| compound | symmetry | functional | remark | ΔH$_f$ [eV/atom] | expt. |
|---|---|---|---|---|---|
| AuAlOSe | Cmme, no. 67 | rMS-RPBEl | doubtful: it includes the strain energy of another functional's geometry | -0.85 | - |
| PtNiF$_6$ | R$\bar{3}$, no. 148 | DFT (PBEsol) | - | -1.48 | - |
| Bi$_2$Ga$_3$CuSe$_2$ | P$\bar{4}$m2, no. 115 | vdW-DF3-opt1 | - | -0.13 | - |
| Al$_2$GaIn$_3$P$_4$As$_2$ | Cm, no. 8 | DFT (r2SCAN) | - | -0.50 | - |
| ScLaAs | P4/nmm, no. 129 | DFT (r2SCAN) | - | -1.17 | - |
| PdRaBaO$_3$ | C2/c, no. 15 | DFT-LDA | doubtful: it includes the strain energy of another functional's geometry | -2.25 | - |
| ordered Sr$_{0.5}$Ca$_{1.5}$Mg$_3$Ga | R3m, no. 160 | vdW-DF | - | -0.25 | - |
| V5Ru | Cmmm | DFT-LDA | doubtful: it includes the strain energy of another functional's geometry | -0.21 | - |
| AlTiSb | P4/nmm, no. 129 | PET-OMat-S (machine-learned potential) | - | -0.28 | - |
| Hf2TiCN2 | I4/mmm | SCAN | - | -1.73 | - |
| Pb3SSe2 | P-3m1 | PET-MAD-S 1.6 (machine-learned potential) | - | -0.69 | - |
| AgCuSn2 | P4/mmm | DFT (PBEsol) | - | 0.11 | - |
| Mo$_4$TaSc | F$\bar{4}$3m, no. 216 | vdW-DF | doubtful: it includes the strain energy of another functional's geometry | -0.02 | - |
| ordered NaAl$_{0.5}$Ga$_{0.5}$Te$_2$ | I$\bar{4}$2m, no. 121 | DFT (PBEsol) | - | -0.61 | - |
| Ba2Zn3 | Immm | hybrid DFT (HSE06) | doubtful: it includes the strain energy of another functional's geometry | -0.17 | - |
| MoNb2CN2 | I4/mmm | hybrid DFT (HSE06) | doubtful: it includes the strain energy of another functional's geometry | -0.67 | - |
| scheelite-type LuVO4 | I41/a | DFT (r2SCAN) | - | -3.26 | - |
| CaAgGe | P63/mmc | rev-vdW-DF2 | doubtful: it includes the strain energy of another functional's geometry | -0.44 | - |
| Ag$_2$SrBaS$_2$Se | Cm, no. 8 | DFT (PBEsol) | - | -1.22 | - |
| CuLaOTe | P4/nmm, no. 129 | DFT (PBEsol) | - | -1.94 | - |
| CaAlIn | I4/mmm | r2SCAN+SOC | - | -0.34 | - |
| LuBaTe$_2$ | P4/mmm, no. 123 | MACE-MPA-0 (machine-learned potential) | - | -1.26 | - |
| ordered In$_{0.4}$Ga$_{0.4}$Al$_{0.2}$As | R3m, no. 160 | rev-vdW-DF2 | - | -0.27 | - |
| IrCo$_3$Sb$_4$Te$_4$ | R3, no. 146 | DFT (r2SCAN) | - | -0.22 | - |
| ScSbTe | P4/nmm, no. 129 | DFT (r2SCAN) | - | -0.92 | - |
| Zr$_4$AsO$_2$S | P$\bar{6}$m2, no. 187 | mBEEF | doubtful: it includes the strain energy of another functional's geometry | -1.82 | - |
| SrLaAu2Sb2 | P-3m1 | DFT (r2SCAN) | - | -1.04 | - |
| CsCdAs | P4/nmm | DFT-LDA | doubtful: it includes the strain energy of another functional's geometry | -0.52 | - |
| CdSnTe$_2$ | P3m1, no. 156 | rVV10 | - | -0.18 | - |
| MgRhAl | P-62m | PET-MAD-S 1.6 (machine-learned potential) | - | -0.62 | - |
| HfTaNi4Si4 | Cmmm | DFT (r2SCAN) | - | -0.64 | - |
| MnSe$_2$ | P6$_3$/mmc, no. 194 | PET-OMat-S (machine-learned potential) | not the ground state; doubtful: it includes the strain energy of another functional's geometry | -0.36 | MnSe2 (Pa-3): formation enthalpy -180.5 kJ/mol (298 K) |